(010) TiPdSi2 surface [Pmn2_1], 11.4 Å thick film
functional: DFT-PBEsol
surface energy per unit area: 1.06 J/m^2

hexagonal InGaO3 [P63/mmc], (10-10) surface, 11.4 Å film
functional: DFT-PBEsol
calculated min. direct gap: 0.999 eV
lab value: bulk InGaO3 (β-Ga2O3 type, C2/m): band gap = 3.3 eV (approximate)